Calculated properties

monoclinic hafnium(IV) oxide, hafnium-site molybdenum (Mo_Hf), charge -2, spin 1, about C1 symmetry, nucleus: Mo with 6 O at 2.06 to 2.36 Å, part of the defect and with the most spin; HSE06 (remark: transition-metal guests' couplings missed their lab check; this charge is never the stable one; the orbital term is left out, and may be large); principal ⁹⁵Mo hyperfine value (smallest in size): 84.5 MHz; principal ⁹⁵Mo hyperfine value (middle in size): 116 MHz; principal ⁹⁵Mo hyperfine value (largest in size): 127 MHz; core-polarization part of the isotropic ⁹⁵Mo hyperfine coupling: 18.2 MHz